Simulation summary

[HISS] H_i close to the Ge(001)–Al2O3 boundary, 2.2 Å into the amorphous Al2O3 from interface 2, the lower (001) face of Ge against Al2O3, bonded to 1 O at charge +1, bonded to 1 O at charge -1 (remark: one site in one model; shallow levels aren't counted; the H stays a proton, with its electrons on the stack's own atoms): equilibrium charge state at EF = E_VBM of Ge = 1 e, equilibrium charge state at EF = EC in Ge = -1 e